Mg2HfSnO6 [Fm-3m], at 4.5 GPa | DFT (r2SCAN) | mean electron effective mass 0.31 electron masses
cubic BAs [F-43m], +3.38% shear strain between [110] and [001] | DFT-PBEsol | mean electron effective mass 0.30 electron masses
K2CO3 [P63/mmc] | DFT (r2SCAN) | mean electron effective mass 0.60 electron masses
barium lead zirconium oxide (BaPbZr2O6) [Cmmm] | DFT-PBE | mean electron effective mass 0.61 electron masses
calcium scandium niobium oxide (Ca2ScNbO6) [P4/mmm] | DFT-PBEsol (remark: doubtful) | mean electron effective mass 0.41 electron masses
Ge4STe3 [Pm], +4.5% biaxial strain in the (010) plane, other dimensions held | r2SCAN+rVV10 | mean electron effective mass 0.47 electron masses
zinc tin oxide (ZnSnO2) [I4mm] | LDA (VWN) | mean electron effective mass 0.25 electron masses
tin chloride (SnCl4) [P2/c] | DFT (LDA) (remark: doubtful) | mean electron effective mass 1.22 electron masses
Cs2AgCrCl6 [P-3m1] | DFT-PBE (remark: doubtful) | mean electron effective mass 2.48 electron masses
mullite-type Bi2Al4O9, (001)-plane biaxial strain: -1.5% | DFT-PBEsol | mean electron effective mass 0.56 electron masses
Y2OSeTe [R3m] | PBE+D3(BJ) | mean electron effective mass 0.46 electron masses
CsRbSCl6 [P4/nmm] | WC | mean electron effective mass 0.59 electron masses